Q: What does HSE06 give for In2ZrBr6 [R-3]?
A: The computed minimum vertical gap between the valence and conduction bands is 3.02 eV.

Q: What does HSE06 give for LiMoO3(OH)·H2O [P21]?
A: The computed minimum vertical gap between the valence and conduction bands is 3.96 eV.

Task: estimate the HSE06 result for AlAg2LaS4 [I-42m].
Answer: computed minimum vertical gap between the valence and conduction bands 1.52 eV

Q: What does HSE06+D3 give for AgTlS [Pnma]?
A: The computed minimum vertical gap between the valence and conduction bands is 1.43 eV and the density ρ is 8.90 g/cm^3.

Task: estimate the HSE06 result for CaNbO2N [Cc].
Answer: computed minimum vertical gap between the valence and conduction bands 3.38 eV

Task: estimate the HSE06 result for HBrO [P212121].
Answer: computed minimum vertical gap between the valence and conduction bands 3.11 eV

Task: estimate the HSE06 result for Be(NH2)2 [I-42d].
Answer: computed minimum vertical gap between the valence and conduction bands 5.13 eV

Task: estimate the HSE06 result for NaKSO4 [P3m1].
Answer: computed minimum vertical gap between the valence and conduction bands 7.26 eV

Q: What does r2SCAN give for Pb2Si5N8 [Pmn21]?
A: The computed minimum vertical gap between the valence and conduction bands is 2.49 eV.

Task: estimate the HSE06 result for U3Sr2Na2O12 [R-3m].
Answer: computed minimum vertical gap between the valence and conduction bands 3.81 eV

Q: What does HSE06 give for TlGeBr3 [R-3]?
A: The computed minimum vertical gap between the valence and conduction bands is 4.07 eV.

Task: estimate the HSE06 result for HfSrTl2S4 [C2/c].
Answer: computed minimum vertical gap between the valence and conduction bands 2.43 eV

Task: estimate the HSE06 result for BaGaGeH [P3m1].
Answer: computed minimum vertical gap between the valence and conduction bands 0.95 eV

Q: What does HSE06 give for calcium silicon nitride (CaSiN2) [Pna21]?
A: The computed minimum vertical gap between the valence and conduction bands is 4.99 eV.
Measurements on CaSiN2 (orthorhombic, Pbca) find an optical gap of 4.16 eV (powder, diffuse reflection spectrum).

Task: estimate the HSE06 result for rutile titanium dioxide [P42/mnm].
Answer: computed minimum vertical gap between the valence and conduction bands 3.38 eV
As measured, it has a smallest direct gap of 3.2 eV (rutile).

Q: What does HSE06 give for Be(OH)F [Pmn21]?
A: The computed minimum vertical gap between the valence and conduction bands is 8.09 eV, the density ρ is 2.21 g/cm^3 and the E_compound − E_competing phases is 71 meV per atom.

Q: What does HSE06 give for BaZn7S8 [P-4m2]?
A: The computed minimum vertical gap between the valence and conduction bands is 2.55 eV.

Task: estimate the r2SCAN+rVV10 result for PbBaS2 [P4/mmm].
Answer: computed minimum vertical gap between the valence and conduction bands 1.38 eV

Task: estimate the HSE06 result for HfP2S6 [Fdd2].
Answer: computed minimum vertical gap between the valence and conduction bands 3.36 eV

Task: estimate the r2SCAN result for SrCaAg2I6 [R-3].
Answer: computed minimum vertical gap between the valence and conduction bands 3.55 eV

Q: What does HSE06 give for Zn4PtO5 [P42/mmc]?
A: The computed minimum vertical gap between the valence and conduction bands is 1.52 eV.

Task: estimate the HSE06 result for CsRbSn2O3 [R-3m].
Answer: computed minimum vertical gap between the valence and conduction bands 1.83 eV, density ρ 4.69 g/cm^3 and E_compound − E_competing phases 8 meV per atom

Q: What does HSE06 give for Be4P2Te [P3m1]?
A: The computed minimum vertical gap between the valence and conduction bands is 2.06 eV and the density ρ is 3.43 g/cm^3.

Q: What does HSE06 give for ScCN2F [C2/c]?
A: The computed minimum vertical gap between the valence and conduction bands is 4.93 eV, the density ρ is 2.47 g/cm^3 and the E_compound − E_competing phases is 16 meV per atom.